Computed values

(100) CaMnFeGe2 surface [I-4m2, #119], film 5.8 angstroms in thickness by r2SCAN (remark: doubtful: it includes the strain energy of another functional's geometry) -> γ_surf 1.3 J m⁻²
Rb2SiH5F [I4mm], (100) surface, 8.6 Å film by HSE06 -> γ_surf 0.2 J m⁻²
(100) Ti4NbN4 surface [I4/m, #87], film 6.7 angstroms in thickness by HSE06 (remark: doubtful: it includes the strain energy of another functional's geometry) -> γ_surf 2.4 J m⁻²
(010) ordered PbS0.6Te0.4 surface [R-3m, #166], film 6.5 angstroms in thickness by HSE06 (remark: doubtful: it includes the strain energy of another functional's geometry) -> γ_surf 0.5 J m⁻²
(110) V3Mo surface [Fm-3m, #225], film 8.5 angstroms in thickness by HSE06 (remark: doubtful: it includes the strain energy of another functional's geometry) -> γ_surf 2.7 J m⁻²
(001) Pb2SnS3 surface [Pmmn, #59], film 11.8 angstroms in thickness by r2SCAN -> γ_surf 0.1 J m⁻²
NbMn4P2 [P42/mnm], (100) surface, 16.7 Å film by PBEsol (remark: doubtful) -> γ_surf 2.6 J m⁻²
(11-20) Au2SnSb surface [R3m, #160], film 8.3 angstroms in thickness by PBEsol -> γ_surf 0.5 J m⁻²
(110) Nb3V surface [Fm-3m, #225], film 4.5 angstroms in thickness by optB88-vdW (remark: doubtful: it includes the strain energy of another functional's geometry) -> γ_surf 2.3 J m⁻²
Mg5Hf3 [P4/mmm], (110) surface, 6.6 Å film by PBEsol -> γ_surf 1.3 J m⁻²
(010) Sc3Rh surface [Pnma, #62], film 12.6 angstroms in thickness by PET-OMat-S (machine-learned potential) -> γ_surf 1.0 J m⁻²
(001) Y2GaTe surface [Cmcm, #63], film 4.1 angstroms in thickness by PBEsol -> γ_surf 1.1 J m⁻²
Mn5Co [P-62m], (10-10) surface, 3.7 Å film by PBEsol (remark: doubtful) -> γ_surf 3.5 J m⁻²
(100) Ta4W surface [I4/m, #87], film 7.3 angstroms in thickness by HSE06 (remark: doubtful: it includes the strain energy of another functional's geometry) -> γ_surf 3.2 J m⁻²
(110) TaRuO4 surface [I4_1md, #109], film 9.6 angstroms in thickness by PBEsol (remark: doubtful) -> γ_surf 1.5 J m⁻²
(010) Co6GaAl5 surface [Cmmm, #65], film 12.0 angstroms in thickness by LDA (remark: doubtful: it includes the strain energy of another functional's geometry) -> γ_surf 2.5 J m⁻²
Pt8Sb [I4/mmm], (100) surface, 8.4 Å film by HSE06 (remark: doubtful: it includes the strain energy of another functional's geometry) -> γ_surf 1.9 J m⁻²
(010) IrAsTe surface [Pca2_1, #29], film 18.5 angstroms in thickness by r2SCAN+D3(BJ) -> γ_surf 1.2 J m⁻²
MgHf2Ni2 [P4/mbm], (100) surface, 10.8 Å film by vdW-DF-cx (remark: doubtful: it includes the strain energy of another functional's geometry) -> γ_surf 2.2 J m⁻²
Rb2TiBr4I2 [C2/m], (010) surface, 15.0 Å film by MS0 (remark: doubtful: it includes the strain energy of another functional's geometry) -> γ_surf 0.1 J m⁻²
(11-20) calcium nitride surface [P-3m1, #164], film 9.6 angstroms in thickness by r2SCAN (remark: doubtful: the cells may differ in a second way, such as a distortion that only some of them made, so their differences needn't come from the stated change) -> γ_surf 1.1 J m⁻²
(11-20) Sc2SbS surface [R3m, #160], film 9.3 angstroms in thickness by LDA (remark: doubtful: it includes the strain energy of another functional's geometry) -> γ_surf 1.1 J m⁻²
CaAu3Zn3 [P63/m], (0001) surface, 10.5 Å film by HSE06 (remark: doubtful: it includes the strain energy of another functional's geometry) -> γ_surf 0.8 J m⁻²
ZnMoN2 [P63/mmc], (11-20) surface, 4.3 Å film by HSE06 (remark: doubtful: it includes the strain energy of another functional's geometry) -> γ_surf 2.6 J m⁻²
Ba3Al2Sn2 [Immm], (100) surface, 11.4 Å film by BEEF-vdW (remark: doubtful: it includes the strain energy of another functional's geometry) -> γ_surf 0.7 J m⁻²
CoNiCuAl [F-43m], (110) surface, 4.0 Å film by r2SCAN+SOC (remark: doubtful: it includes the strain energy of another functional's geometry) -> γ_surf 1.9 J m⁻²
Si4C [I41/amd], (110) surface, 9.9 Å film by LDA -> γ_surf 1.3 J m⁻²
(100) CaPtCuGa2 surface [I-4m2, #119], film 8.2 angstroms in thickness by vdW-DF-cx (remark: doubtful: it includes the strain energy of another functional's geometry) -> γ_surf 1.2 J m⁻²
(11-20) Cs2LiIrBr6 surface [P-3m1, #164], film 11.2 angstroms in thickness by r2SCAN -> γ_surf 0.2 J m⁻²
(11-20) ScCuIn surface [P6_3/mmc, #194], film 6.7 angstroms in thickness by LDA (remark: doubtful: it includes the strain energy of another functional's geometry) -> γ_surf 1.6 J m⁻²
(10-11) Au4Zn surface [R-3m, #166], film 10.0 angstroms in thickness by r2SCAN -> γ_surf 0.9 J m⁻²
(111) La6NiSn2 surface [Fm-3m, #225], film 11.7 angstroms in thickness by SG4 (remark: doubtful: it includes the strain energy of another functional's geometry) -> γ_surf 0.8 J m⁻²